Computed values

tetragonal CsCo2S2 (I4/mmm, No. 139) by r2SCAN meta-GGA → volume 20.8 Å³ per atom
orthorhombic SrBe(CN2)2 (Pnma, No. 62) by DD-r2SCANH with spin-orbit coupling → smallest vertical gap relative to the band gap Eg, both from DD-r2SCANH 0.11 eV
trigonal Ba10Ru6O31 (P31m, No. 157) by r2SCAN meta-GGA → density ρ 5.11 g cm⁻³, decomposition energy ΔEd (compound minus competing phases) 25 meV/atom, cohesive energy 5.04 eV/atom
triclinic PbC2N2H7I2Br (P1, No. 1) by optB86b-vdW → formation energy per atom -0.37 eV/atom